Computed values

Calculations on HfTiMn4 (space group F-43m) with PBEsol+DMFT yield a maximum long-time d-shell magnetic moment in the paramagnetic phase of 0.864 Bohr magnetons and a max. d-shell μ_inst of 2.221 Bohr magnetons.
Calculations on substitutional Au on the Co site (Au_{Co}) in hexagonal Mo₂Rh₃Co₃ (space group P6̄m2) (1 in 9) with PBEsol+DMFT yield a maximum long-time d-shell magnetic moment in the paramagnetic phase of 0.511 Bohr magnetons and a max. d-shell μ_inst of 1.802 Bohr magnetons.
Calculations on substitutional Au on the Rh site (Au_{Rh}) in cubic CrFe₄Rh (space group F4̄3m) (1 in 4) with PBEsol+DMFT yield a maximum long-time d-shell magnetic moment in the paramagnetic phase of 1.614 Bohr magnetons and a max. d-shell μ_inst of 2.732 Bohr magnetons.
With PBEsol+DMFT, we obtain for Pt substituting for Ni in BaNiO3 (space group P63mc) (1 in 6) a maximum long-time d-shell magnetic moment in the paramagnetic phase of 0.053 Bohr magnetons and a max. d-shell μ_inst of 1.184 Bohr magnetons.
With PBEsol+DMFT, we obtain for tetragonal Co₃Pt₄Ni (space group I4/mmm) a maximum long-time d-shell magnetic moment in the paramagnetic phase of 1.568 Bohr magnetons and a max. d-shell μ_inst of 1.901 Bohr magnetons.
Calculations on substitutional O on the F site (O_{F}) in Cs₂KCuF₆ double perovskite (1 in 24) with PBEsol+DMFT yield a maximum long-time d-shell magnetic moment in the paramagnetic phase of 1.799 Bohr magnetons and a max. d-shell μ_inst of 1.846 Bohr magnetons.
With PBEsol+DMFT, we obtain for L12 Ni₃Fe a maximum long-time d-shell magnetic moment in the paramagnetic phase of 2.565 Bohr magnetons and a max. d-shell μ_inst of 2.775 Bohr magnetons.
Calculations on hexagonal YPd₂Si (space group P6₃/mmc) with PBEsol+DMFT yield a maximum long-time d-shell magnetic moment in the paramagnetic phase of 0.000 Bohr magnetons, a max. d-shell μ_inst of 0.756 Bohr magnetons and a mass enhancement m*/m of 1.010.
With PBEsol+DMFT, we obtain for tetragonal manganese disilicide (space group I4/mmm) a maximum long-time d-shell magnetic moment in the paramagnetic phase of 0.822 Bohr magnetons and a max. d-shell μ_inst of 1.930 Bohr magnetons.
With PBEsol+DMFT, we obtain for a neutral Hf-on-Co antisite (site 2 of 3) in Hf3FeCo2 (space group P-3m1) (36-atom cell) a maximum long-time d-shell magnetic moment in the paramagnetic phase of 0.507 Bohr magnetons and a max. d-shell μ_inst of 1.702 Bohr magnetons.
Calculations on substitutional Cd on the Co site (Cd_{Co}) (12-fold site) in antiperovskite tetracobalt nitride (1 in 32) with PBEsol+DMFT yield a maximum long-time d-shell magnetic moment in the paramagnetic phase of 1.770 Bohr magnetons and a max. d-shell μ_inst of 1.932 Bohr magnetons.
With PBEsol+DMFT, we obtain for orthorhombic Ti₆Co₅Cu (space group Immm) a maximum long-time d-shell magnetic moment in the paramagnetic phase of 0.455 Bohr magnetons, a max. d-shell μ_inst of 1.637 Bohr magnetons and a mass enhancement m*/m of 1.520.
With PBEsol+DMFT, we obtain for tetragonal TaNbIn (space group I4mm) a maximum long-time d-shell magnetic moment in the paramagnetic phase of 0.131 Bohr magnetons, a max. d-shell μ_inst of 1.741 Bohr magnetons and a mass enhancement m*/m of 1.067.
With PBEsol+DMFT, we obtain for the (112̄0) hexagonal TaNb₂VN₄ surface (space group P6̄m2) (5.8 Å film) a maximum long-time d-shell magnetic moment in the paramagnetic phase of 0.679 Bohr magnetons, a max. d-shell μ_inst of 1.836 Bohr magnetons and a mass enhancement m*/m of 1.307.
Calculations on S substituting for Ni (site 1 of 2) in CaNi4O8 (space group R-3m) (1 in 8) with PBEsol+DMFT yield a maximum long-time d-shell magnetic moment in the paramagnetic phase of 1.771 Bohr magnetons and a max. d-shell μ_inst of 1.838 Bohr magnetons.
Calculations on the (110) orthorhombic Cs₂Rh₂NiS₄ surface (space group Fmmm) (5.1 Å film) with PBEsol+DMFT yield a maximum long-time d-shell magnetic moment in the paramagnetic phase of 0.430 Bohr magnetons and a max. d-shell μ_inst of 1.273 Bohr magnetons.